Calculated properties

When the ST12 Ge (001) surface (7.2 Å slab, dangling bonds saturated with H) is calculated with PET-OMat-S (machine-learned potential), the excess energy per unit surface area vs. the bulk and free H$_2$ molecules is 0.360 J/m².